{"formula": "Ru(CH3C(CH)C(CH2)CH3)(CO)3* → Ru(CO)3* + CH3C(CH)C(CH2)CH3* on Ru(0001)", "xc": "rev-vdW-DF2", "remark": "this method missed its lab check", "reaction barrier measured from the adsorbed reactant [eV]": 0.07}
{"formula": "alpha-quartz SiO2", "sg": "P3221", "case": "N on O's site next to P on Si's site, charge -1, spin 1/2, about C1 symmetry", "xc": "HSE06", "remark": "this charge is never the stable one", "total spin population on the N atoms [electrons]": 0.05, "total spin population on the O atoms [electrons]": 0.45, "total spin population on the P atoms [electrons]": 0.49, "total spin population on the Si atoms [electrons]": 0.02}